Calculated properties

Task: estimate the HSE06@PBE result for an ultrathin sheet of MoCl<sub>3</sub> (both in-plane lattice constants changed by +1.2%).
Answer: net magnetic moment 0.25 μB per atom

Task: estimate the DFT-PBEsol result for Ni<sub>4</sub>CoSi<sub>10</sub> in Immm (biaxial ε<sub>∥</sub> = +2%, (010) plane).
Answer: energy relative to the unstrained cell 5.887 meV/atom and mean in-plane stress, positive in tension 3.583 GPa

Q: What does DFT-PBE give for RbSnBr3 in Pm-3m (+1% biaxial strain in the (111) plane, other dimensions held)?
A: The hole mass (harmonic mean over directions) is 0.074 m_e, the energy relative to the unstrained cell is 0.911 meV/atom and the mean in-plane stress, positive in tension is 0.401 GPa.

Task: estimate the DFT-PBE result for Ni<sub>2</sub>CoFe<sub>3</sub> in P4/mmm (biaxial ε<sub>∥</sub> = +2%, (001) plane).
Answer: net magnetic moment 1.81 μB per atom

Q: What does GW (G₀W₀@PBE) give for alpha-SnSe?
A: The calculated band gap is 0.76 eV.
Experiment gives it a band gap of 0.9 eV (approximate).

Task: estimate the DFT (LDA) result for LiCu<sub>2</sub>Ni in P4/mmm (with the lattice vectors of NiCu<sub>2</sub>Zn).
Answer: density of states within about 0.2 eV of the Fermi level 0.444 states/eV per atom, mean Fermi velocity 5.190 10⁵ m/s and largest spin moment on one atom 0.000 μB

Q: What does DFT-PBEsol give for Al<sub>4</sub>NiCoRu<sub>2</sub> in Cmmm (under biaxial strain of -3% in the (001) plane, other dimensions fixed)?
A: The density of states within about 0.2 eV of the Fermi level is 0.465 states/eV per atom, the energy relative to the unstrained cell is 35.42 meV/atom and the mean in-plane stress, positive in tension is -16.10 GPa.

Q: What does DFT-PBE give for CrPrC<sub>2</sub> in P4<sub>1</sub>?
A: The formation energy is -0.03 eV per atom.

Task: estimate the DFT-PBEsol result for VO<sub>2</sub>(B) in C2/m (-1% strain applied along the [100] axis).
Answer: density of states within about 0.4 eV of the Fermi level 0.429 states/eV per atom, spin polarisation near the Fermi level 83.99 %, largest spin moment on one atom 1.117 μB, energy relative to the unstrained cell 0.784 meV/atom and uniaxial stress, positive in tension -2.056 GPa

Task: estimate the HSE06@PBE result for ZnGeN<sub>2</sub> in R-3m (biaxial ε<sub>∥</sub> = +0.5%, (10-10) plane).
Answer: calculated smallest direct gap 2.014 eV
Measurements on unstrained ZnGeN2 (orthorhombic, Pna21) find a band gap of 3.3 eV (direct).

Q: What does DFT-PBEsol give for In<sub>3</sub>Br<sub>2</sub>I in P-6m2 (remark: without LO-TO splitting)?
A: The highest zone-center phonon frequency is 116 cm⁻¹.

Task: estimate the DFT (LDA) result for hexagonal NiMg<sub>2</sub> (biaxial ε<sub>∥</sub> = +2.4%, (10-10) plane).
Answer: density of states within about 0.4 eV of the Fermi level 0.522 states/eV per atom

Q: What does SCAN give for PdFe in P6<sub>3</sub>/mmc?
A: The calculated band gap is 0.00 eV.

Task: estimate the non-SCC DFTB+LJ (tight binding) result for an ultrathin sheet of BN (both in-plane lattice constants changed by +1%).
Answer: energy relative to the unstrained cell 6.246 meV/atom and mean in-plane stress, positive in tension 3.523 N/m

Q: What does PET-OMat-S (machine-learned potential) give for ordered Ge<sub>0.5</sub>Si<sub>2</sub>Sn<sub>0.5</sub>C<sub>2</sub> in P3m1?
A: The volume is 13.4 Å³ per atom.

Task: estimate the DFT-PBEsol result for TiSi<sub>5</sub>C<sub>6</sub> in P3m1 (-1% strain applied along the [11-20] axis).
Answer: energy relative to the unstrained cell 1.443 meV/atom and uniaxial stress, positive in tension -4.092 GPa